We ran r²SCAN on Hf$_3$Ir$_2$Sn$_3$ in P$\bar{6}$2m and found that its zz component of the Hf electric-field-gradient tensor in its principal axis system is 26.1 ×10²¹ V/m², its (V$_{xx}$ − V$_{yy}$)/V$_{zz}$ at the Hf site is 0.20, its modulus of the hafnium nuclear quadrupole coupling e²Qq/h is 2123 MHz, its frequency of the uppermost Hf NQR line is 453 MHz, its zz component of the Ir electric-field-gradient tensor in its principal axis system is 12.3 ×10²¹ V/m² and its (V$_{xx}$ − V$_{yy}$)/V$_{zz}$ at the Ir site is 0.00.
We ran r²SCAN on the 197Au Mössbauer effect in Nb$_4$AuAl in Cmmm and found that its Au quadrupole splitting is 3.06 mm/s, its zz component of the Au electric-field-gradient tensor in its principal axis system is 27.1 ×10²¹ V/m² and its (V$_{xx}$ − V$_{yy}$)/V$_{zz}$ at the Au site is 0.63.
We ran r²SCAN on the 197Au Mössbauer effect in La$_2$Au$_3$Ga$_6$ in P$\bar{6}$2m and found that its Au quadrupole splitting is 0.45 mm/s, its zz component of the Au electric-field-gradient tensor in its principal axis system is 4.03 ×10²¹ V/m² and its (V$_{xx}$ − V$_{yy}$)/V$_{zz}$ at the Au site is 0.61.
We ran HSE06+SOC on hole transport in AlSnSe in R$\bar{3}$m and found that its maximum PF/τ at 600 K is 1.5 ×10¹⁰ W/(m K² s) and its maximum PF/τ at 900 K is 3.7 ×10¹⁰ W/(m K² s).
We ran r²SCAN on WPt2Zn in P4/mmm and found that its zz component of the W electric-field-gradient tensor in its principal axis system is 2.53 ×10²¹ V/m², its zz component of the Pt electric-field-gradient tensor in its principal axis system is 4.51 ×10²¹ V/m² and its (V$_{xx}$ − V$_{yy}$)/V$_{zz}$ at the Pt site is 0.00.
When orthorhombic RuAl$_2$(111) grown on silica(101) [I$\bar{4}$2d] is calculated with r²SCAN+rVV10, the interface separation energy is 1.10 J/m2 and the interface dipole potential is -0.09 eV.
We ran r²SCAN on CaCu$_2$Ga$_2$ in P4/nmm and found that its elastic constant C$_{12}$ is 27.8 GPa and its elastic constant C$_{33}$ is 98.9 GPa.
We ran r²SCAN with HSE06 band edges on a TaNi$_2$Ga/silicon(111) Schottky contact (remark: this method failed its lab check) and found that its n-type SBH is 0.57 eV and its p-type SBH is 0.55 eV.
When hole transport in CsTh$_2$(PO$_4$)$_3$ in C2/c is calculated with HSE06+SOC, the maximum PF/τ at 600 K is 9.7 ×10¹⁰ W/(m K² s) and the maximum PF/τ at 900 K is 11 ×10¹⁰ W/(m K² s).
When La$_3$TaN$_4$ in Pmn2$_1$ is calculated with r²SCAN, the hull distance is 46 meV/atom.
When LaInTe$_2$ in Amm2 is calculated with HSE06+SOC, the intrinsic Seebeck coefficient along the b axis at 300 K is 29 μV/K.
When Ba$_3$Pt$_2$Ag$_3$ in Cmcm is calculated with r²SCAN, the zz component of the Pt electric-field-gradient tensor in its principal axis system is 21.4 ×10²¹ V/m² and the (V$_{xx}$ − V$_{yy}$)/V$_{zz}$ at the Pt site is 0.28.